First-principles data

## individual Zn atom on a free-standing 1H-TaS2 monolayer in which O occupies one S site of the upper S plane, at the saddle point for penetration through the sheet
rev-vdW-DF2 results
z coordinate relative to the sheet's mid-plane: 0.06 Å
net atomic charge of Zn from Bader analysis: 0.69 e
Hirshfeld-partitioned spin magnetization on Zn: 0.00 μ_B
net spin moment: 0 μ_B
minimum Zn–O separation: 1.99 Å
minimum Zn–S separation: 2.30 Å

## Er-doped tetragonal (P42/nmc) Hf0.5Zr0.5O2 with Er on 18.8% of cation sites and compensating vacancies on 4.69% of O sites, σ = 0, single SQS configuration, Hf13Zr13Er6O61
PBEsol results
remark: not checked against measurements; the tetragonal cell is distorted, and is tetragonal only on average; nearer to cubic than to tetragonal; 4f levels left out
calculated band gap (counting any defect levels): 3.88 eV

## monoclinic gallium oxide, substitutional Hg impurity at the Ga site (Hg_Ga), 6-coordinate Ga site, mean Ga–O bond length 2.00 Å, spin-only moments 2 μB (charge +1) and 1 μB (charge 0)
HSE06 + one-dimensional multiphonon theory results
remark: the host also self-traps holes; depends on where the coupling is taken; such values missed their lab check badly, and real capture can be far faster
direct multiphonon-emission cross section for valence-band hole capture at 300 K, q = 0: 2.2e-15 cm²
direct multiphonon-emission cross section for valence-band hole capture at 150 K, q = 0: 2.6e-15 cm²
direct multiphonon-emission cross section for valence-band hole capture at 450 K, q = 0: 2.1e-15 cm²
hole capture coefficient C_p at 300 K by direct multiphonon capture, initial charge state 0: 1.4e-08 cm³/s
thermal activation energy of σ_p near 300 K, hole capture by the defect in charge state 0: 0.00 eV

## neutral Se atom interacting with a neutral Xe atom in vacuum, energies in the center-of-mass system, collision at zero impact parameter, lowest state found
scalar-relativistic r2SCAN results
remark: not checked against measurements
apsis of the collision at 1000 eV: 0.681 Å
apsis of the collision at 3000 eV: 0.4781 Å

## 4H-silicon carbide (P63mc), substitutional Ga impurity at the C site (Ga_C), 4H structure, defect on C_h with net charge +2 and 3 unpaired electrons
r2SCAN results
distance of the gallium atom from its nominal lattice position: 0.02 Å

## Re-doped 2H-MoSe2 (P63/mmc) with 2% of Mo sites substituted (3.2×10²⁰ cm⁻³), bulk layered structure, periodically repeated neutral impurities, r2SCAN+rVV10 lattice of the pure host, spin-orbit coupling not included
LAK on r2SCAN+rVV10 geometries results
remark: not checked against measurements; one dopant per cell can't show mixed charge states
number of conduction-band electrons per donor: 1

## breaking of the Ge-O bond in a cluster model of GeO2, Ge(OH)2F-OGe(OH)3, on reaction with HF in the aqueous phase, extra explicit waters: 3, etchant: 1 M, mechanism: associative
ωB97M-V/SMD//B3LYP-D4 results
remark: this method missed its lab check; in ωB97M-V/SMD it lies below a neighboring minimum, so is no barrier from that side
ΔG(separated reactants → TS2) at 25 °C (H transfer): -2.2 kJ mol⁻¹
Gibbs free energy of the fourth transition state (H transfer) relative to the separated reactants at 25 °C: 6.9 kJ mol⁻¹
ΔG‡ of TS5 measured from the separated reactants (H-transfer step, 25 °C): 13.5 kJ mol⁻¹

## step in which adsorbed IrCl(CO)3 and adsorbed H react to give adsorbed Ir(CO)3 and adsorbed HCl on Ir(111)
RPBE//rev-vdW-DF2 results
remark: this method puts whole depositions too far uphill
ΔE_r (each adsorbed species calculated separately): 0.60 eV